Compound	System	Theory	Remark	Infrared intensity (per cell, field normal to the surface) [km/mol]
hydrogen-covered 2×1 silicon (001) surface	band of the Si-H stretch of SiH2 bonded to two Si (4 modes per cell) at the reacting site before the step H* + H* → H2(g) (with both atoms from the first of two neighbouring top atoms that aren't dimerised (SiH-H and SiH-H); each site atom also has an outer H), cell area 2.4 nm²	DFT (PBEsol)	not checked against measurements	21
low-cristobalite SiO2(101) (single-silanol coverage: 4.9 nm⁻²)	band of the bend of OH bonded to Si (the lower in wavenumber of 2 such; one mode per cell) at the reacting site before the step O-Hf(C5H5)(NMe2)2* → O-HfH(C5H5)(NMe2)* + MeN=CH2 (earlier: HfCp(NMe2)3 binds at O-H and loses NMe2 as HNMe2), cell area 1.6 nm²	rev-vdW-DF2	not checked against measurements	1.8